Simulation summary

Task: estimate the r2SCAN meta-GGA result for Th10Hf5TiO32 [P2].
Answer: heat of formation -3.99 eV per atom

Q: What does r2SCAN meta-GGA give for K3MnGa2O6(OH)4 [Cm]?
A: The bulk modulus B_0 is 18 GPa.

Task: estimate the r2SCAN meta-GGA result for Ti3Fe3N [Fd-3m].
Answer: volume 12.3 Å3/atom

Q: What does r2SCAN meta-GGA give for the (103) surface of Ti2O3 [Fddd]?
A: The surface energy σ is 1.03 J/m2.

Task: estimate the HSE06 hybrid DFT result for MgZr2O2N2 [F-43m].
Answer: calculated direct band gap 3.46 eV

Task: estimate the r2SCAN+rVV10 result for Zr2AsF2 [P-3m1].
Answer: calculated E_g 0.00 eV

Q: What does r2SCAN+U give for BaMnCrO6 [Pc]?
A: The calculated direct band gap is 1.77 eV.

Task: estimate the AFQMC on cohesion (with the RPA's size correction) result for double perovskite Ba2MgMoO6.
Answer: E_coh (AFQMC) 5.72 eV per atom and proportion of the cohesion energy arising from correlation effects 46 %